Computed values

Calculations on the gas-phase dissociative ionization e⁻ + SbH2(NEt2) → SbH(NEt2)⁺ + H + 2 e⁻ with CCSD(T)//ωB97X-D3(BJ) (remark: not checked against measurements) yield a thermodynamic threshold energy at 0 K of 9.11 eV. Calculations on the gas-phase dissociative electron attachment e⁻ + Pt(OH)(dmap) → Pt(OH) + dmap⁻ (dmap: 1-dimethylamino-2-propoxo) with PBE0-D3(BJ)//ωB97X-D3(BJ) (remark: not checked against measurements) yield a thermodynamic threshold energy at 0 K of 2.32 eV.